Computed values

cubic diindium trioxide, O(i)–Ti(In), charge +2, spin 1/2, on the In site with 6 O at a mean 2.19 Å, about C1 symmetry, nucleus: O with 1 Ti at 1.92 Å and 3 In at 2.23 to 2.36 Å, 2.46 Å from the atom with the most spin; PBEsol on HSE06 geometries; isotropic ¹⁷O hyperfine constant A_iso: -0.76 MHz; ¹⁷O dipolar hyperfine coupling T (A∥ = a_iso + 2T): -8.01 MHz; nuclear quadrupole coupling constant of ¹⁷O: 1.74 MHz; net unpaired spin inside the atomic Voronoi polyhedron: 0.052 electrons
otherwise clean GaAs(001)-β2(2×4), reaction C(CH3)3* → H* + CH2C(CH3)2(g) (β-hydride elimination; the group's β H atom goes to the As atom that bore the alkyl) at the two atoms of one dimer (As-C(CH3)3 and bare As), the dimer is a top one, 2.55 nm² cell; rev-vdW-DF2//r2SCAN+rVV10 (remark: not checked against measurements; a higher saddle may lie on the way; a lower path may exist; other bonds change too; the saddle covers only part of the step; the surface rearranged as it relaxed); activation energy Ea: 1.65 eV; activation energy of the reverse reaction starting from the adsorbed products: 0.48 eV
the gas-phase dissociative ionization e⁻ + Fe(CO)4(PF3) → Fe(CO)3(PF3) + CO⁺ + 2 e⁻; B2GP-PLYP-D3(BJ)//ωB97X-D3(BJ) (remark: not checked against measurements; the double hybrid and the other functionals disagree; a ground state's spin is unsure; spin-contaminated); minimum energy thermochemically required for the reaction at 0 K: 17.25 eV
ferroelectric lithium metatantalate, point defect Ag(i), under the most favourable growth conditions for the dopant, Δμ_Ag = 0 eV relative to the elemental phase; r2SCAN with HSE06 band edges (remark: a lower state may be missing; the guest may have taken a host atom's site; not checked against measurements); defect formation energy at the valence band maximum (q = +3): -4.08 eV; defect formation energy at the valence band maximum (q = +2): -2.44 eV; defect formation energy at the valence band maximum (q = +1): -0.62 eV; formation energy with the Fermi level at midgap: 2.10 eV
2×1-reconstructed (100) face of silicon with each row consisting of identically oriented OH–Si–Si–H dimers, band of the antisymmetric Mo-O stretch of O bonded to Mo and Si (mixed with the Si-O stretch of O bonded to Mo and Si; one mode per cell) at the reacting site after the step O-H* + O-MoO2Cl* → (O)2MoO2* + HCl (earlier: MoO2Cl2 binds at O-H and loses Cl as HCl), A_cell = 1.2 nm²; rev-vdW-DF2 (remark: the product may have lower forms); ⟨d⟩ of the stretching bonds: 1.893 Å
2H-aluminium nitride, Zn(Al)–Zn(Al), charge -1, spin 1/2, about Cs symmetry, nucleus: Zn with 4 N at 1.97 to 2.10 Å, part of the defect, 2.1 Å from the atom with the most spin; r2SCAN on HSE06 geometries; ⁶⁷Zn quadrupolar coupling constant CQ: 30.8 MHz; net unpaired spin inside the atomic Voronoi polyhedron: 0.051 electrons
elementary step MoO2* → MoO* + O* on the O-precovered (11.8 per nm²) Si-terminated Mo3Si(110) surface, lateral cell area: 1.35 nm²; rev-vdW-DF2 (remark: the layer has a lower arrangement that the search missed; the surface itself rearranges; the layer rearranges into a higher form than its reference, and a lower one may exist); breaking Mo-O bond distance at the TS: 2.69 Å; ν_imag of the transition state (magnitude, slab frozen): 139 1/cm; net atomic Bader charges summed over the adsorbate in the transition state: -2.06 e; zero-point energy contribution to the forward activation barrier: -0.03 eV
RuTi [Pm-3m], diffusion of interstitial chlorine, Cl2 atmosphere at 1 bar, treated as a dilute solid solution with no compound precipitation; PBEsol + harmonic transition-state theory on rescaled r2SCAN geometries and vibrations (remark: not checked against measurements); base-10 logarithm of the permeability in atoms per meter per second at 100 °C: -63.7; base-10 logarithm of the permeability in atoms per meter per second at 400 °C: -27.5; base-10 logarithm of the permeability in atoms per meter per second at 800 °C: -10.6
gaseous CoF(CO), name: carbonylfluorocobalt; binary-encounter-Bethe (BEB) theory on G0W0 levels//ωB97X-D3(BJ) (remark: not checked against measurements); maximum total electron-impact ionization cross section: 8.20 Å²; electron energy at the ionization cross section maximum: 110 eV
In-Ga-Zn oxide (amorphous, 2:1:3 metal atomic ratio), O atom (bonded to 1 In and 3 Zn; 3.72 Å from the defect) at interstitial H (charge -1; as H on metal; nearest metals Zn at 1.7 Å, In at 1.9 Å, Zn at 2.9 Å, Zn at 3.4 Å and Ga at 3.5 Å); r2SCAN (remark: such values missed their lab check; a learned potential made the glass; usually not the lowest form at this charge; includes a lasting rearrangement of the glass); ¹⁷O quadrupolar coupling constant C_Q: -1.95 MHz; quadrupole asymmetry parameter η: 0.77
earliest intermediate in the hydrolysis under H3O⁺ acid of the Si-O bond joining SiF3 to OSi(OH)3 (a SiO2 cluster model) in water, 6 further explicit waters, etchant at 1 mol/L, associative path; at this point: adduct; B3LYP-D4/C-PCM; Si(central)–O(leaving) bond length: 1.646 Å
normal spinel magnesium aluminium oxide, point defect K(Al), dopant-favourable growth limit, (Δμ_K, Δμ_Al) = (-2.28, -6.77) eV with respect to the elements; r2SCAN with HSE06 band edges + a polaron self-interaction correction (remark: not converged with the cell's size; not checked against measurements); defect formation energy at the valence band maximum (q = -1): 8.25 eV